Calculated properties

Within HSE06-D3(BJ)//r2SCAN+rVV10, the reaction O-H* + GeCl4 → O-GeCl3* + HCl on model SiOCH: methylated a-SiO2, 2.8 Si-CH3 nm⁻², 1.4 OH nm⁻² (1.45 nm² supercell) (remark: not checked against measurements; one patch of a glass that a learned potential made; the slab may have a lower form) is found to have a reaction energy (from the separated reactants to the adsorbed products) of -0.36 eV, a reaction energy (from the separated reactants to the separated products) of -0.05 eV and a desorption energy of the gaseous product of 0.31 eV. CHOH(ads) → CH(ads) + OH(ads) on Mo(321) was studied in RPBE//rev-vdW-DF2 (remark: not checked against measurements), where its reaction energy (each species adsorbed separately) equals -2.33 eV.